{"formula": "bare ruthenium(0001)", "case": "reaction Ru(tmm)(CO)3 → Ru(tmm)(CO)2* + CO* (Ru(tmm)(CO)3 = tricarbonyl(trimethylenemethane)ruthenium) at a full inhibitor layer of 1,2,4-triazole (bound by triazole → C2H3N3*; 3.8 per nm²), less one molecule per cell,, 1.57 nm² cell", "xc": "r²SCAN+rVV10", "remark": "the inhibitors move aside, over an unknown barrier", "shorter reacting Ru-C distance at the transition state [Å]": 1.88, "longer reacting Ru-C distance at the transition state [Å]": 2.56, "d(Ru–Ru) of the reacting atoms at the TS [Å]": 2.78}
{"formula": "bare copper(111)", "case": "reaction Ru(dmbd)(CO)3 → Ru(dmbd)(CO)2* + CO* (Ru(dmbd)(CO)3 = tricarbonyl(2,3-dimethylbutadiene)ruthenium) at a full inhibitor layer of acetylacetone (enol) (bound by Hacac → C5H7O2* + ½ H2; 2.7 per nm²), 1.48 nm² cell", "xc": "r²SCAN+rVV10", "remark": "the inhibitors move aside, over an unknown barrier", "d(Ru–C) of the reacting pair at the TS [Å]": 2.72, "d(C–Cu) of the reacting pair at the TS [Å]": 3.33}